At the evGW0 from r2SCAN level, β-OsP4 shows a smallest direct gap from eigenvalue self-consistent GW0 of 2.01 eV. As measured, it has a band gap of 0.6 eV (h, triclinic, powder, 450 to 500 K, thermal gap, twice the resistivity activation energy, resistivity vs temperature).

At the r2SCAN level, orthorhombic Au2SO4 (C222, orthorhombic) shows an ε_elec from r2SCAN of 5.27.

At the r2SCAN level, orthorhombic Rb2NiTe2 (Immm, orthorhombic) shows a crystallographic density Dx of 4.74 g/cm3, an energy relative to competing phases of 27 meV atom⁻¹ and an E_coh of 2.93 eV per atom.

According to r2SCAN, orthorhombic RbKTeSe2 (Cmc21, orthorhombic) has a crystallographic density Dx of 3.97 g/cm3, an energy relative to competing phases of 9 meV atom⁻¹ and an E_coh of 2.76 eV per atom.

According to r2SCAN, layered perovskite NaYTiO4 (P-421m, tetragonal) has a total magnetic moment per atom of 0.00 μB/atom.

According to r2SCAN, RaBeO2 (Fd-3m) has a formation energy of -2.52 eV per atom.

At the Boltzmann equation in r2SCAN level, orthorhombic LiCaAs (Pnma, orthorhombic) (temperature: 300) shows an average lattice thermal conductivity at 300 K from the Boltzmann transport equation with r2SCAN of 5.36 W m⁻¹ K⁻¹ and a r2SCAN BTE coherent share of κ_lat at 300 K of 3 %.

At the r2SCAN level, orthorhombic NaCa2BiH2 (Cmcm, orthorhombic) shows a computed Eg of 1.75 eV.

At the HSE06 level, orthorhombic AlI3 (Pnma, orthorhombic) shows a computed smallest direct gap of 3.97 eV.

According to r2SCAN+rVV10, hexagonal SrNi2Ge (P63/mmc, hexagonal) has a maximum plasma frequency over all directions of 6.38 eV and a plasma frequency anisotropy (ωp,max − ωp,min) of 4.80 eV.

According to r2SCAN with spin-orbit coupling, rhombohedral Na4PbSb2 (R-3m, rhombohedral) has a signed inversion gap at the r2SCAN level (positive if normal, negative if inverted) of 0.52 eV.

At the a learned potential, at 300 K with vibrations, on a structure that the potential relaxed and DFT didn't level, orthorhombic AlRhTa2O8 (Imm2, orthorhombic) shows a volume at 300 K from a machine-learned potential including vibrational effects of 10.71 Å^3/atom.

At the Boltzmann equation in PET-OMat, on a structure that the potential relaxed and DFT didn't level, monoclinic CaTh(PO4)2 (Pc, monoclinic) (temperature: 300) shows a proportion of lattice thermal conductivity due to interband phonon tunnelling at 300 K (Boltzmann transport, machine-learned interatomic potential) of 22 %, a 4-phonon scattering normalised by total scattering for heat-transporting modes at 300 K (phonon Boltzmann equation, MLFF) of 7 %, a phonon mean free path at 50% cumulative lattice thermal conductivity at 300 K (BTE, machine-learning potential) of 10.9 nm, a phonon thermal conductivity along a at 300 K from the BTE with MLIP force constants of 1.55 W m⁻¹ K⁻¹, a phononic thermal conductivity κph parallel to the crystallographic b axis at 300 K from the BTE with a machine learning potential (MLP) of 1.74 W m⁻¹ K⁻¹ and a c-axis phonon thermal conductivity κph at T = 300 K (Boltzmann transport equation, MLFF) of 2.18 W m⁻¹ K⁻¹.

At the HSE06 level, trigonal CaZn2As2 (P-3m1, trigonal) (remark: without LO-TO splitting) shows a highest Γ-point phonon frequency of 217 cm-1.

According to r2SCAN, from the optical spectrum, monoclinic Ba3N4 (C2, monoclinic) (wavelength: 633, thickness: 10) has a Drude plasma frequency of 3.54 eV.

At the r2SCAN level, monoclinic Co3AlO6 (C2/m, monoclinic) (remark: without LO-TO splitting) shows a highest Γ-point phonon frequency of 653 cm-1.

At the r2SCAN level, Mo3Re (Fm-3m) shows an Allen-Dynes logarithmic average frequency ωln calculated with the r2SCAN functional of 18.8 meV, a clean-limit London penetration depth (r2SCAN) of 32 nm, an intrinsic coherence length ξ0 from r²SCAN of 34 nm, a relative width of the superconducting gap distribution on the Fermi surface (r2SCAN functional) of 40 % and a λ⟨ω²⟩ (r2SCAN) of 411 meV².

At the r2SCAN+rVV10 level, tetragonal Na2AuSbTe4 (I-42m, tetragonal) shows a crystallographic density Dx of 6.27 g/cm3, an energy relative to competing phases of 144 meV atom⁻¹, an E_coh of 2.72 eV per atom and a density of states at the Fermi level of 0.18 per eV per atom.

At the HSE06 level, alpha-MnSe (Fm-3m) shows a computed Eg of 2.31 eV. When it is measured, the band gap is 2.5 eV (NaCl type).

At the r2SCAN+rVV10 level, cubic Y3CdN (Pm-3m, cubic) shows a crystallographic density Dx of 5.88 g/cm3, an E_coh of 4.86 eV per atom and a density of states at the Fermi level of 0.359 per eV per atom.

At the r2SCAN+rVV10 level, tetragonal TiOF (P4/mmm, tetragonal) (remark: the magnetic order is undecided) shows a total magnetic moment per atom of 0.00 μB/atom.

According to r2SCAN, trigonal NaSrSbF6 (P3, trigonal) has a total magnetic moment per atom of 0.00 μB/atom.

According to r2SCAN, trigonal Na2InO2F (P-3m1, trigonal) has an average volume per atom of 12.3 Å^3/atom.

At the r2SCAN level, rhombohedral NiRhH2 (R-3m, rhombohedral) shows an average volume per atom of 7.2 Å^3/atom.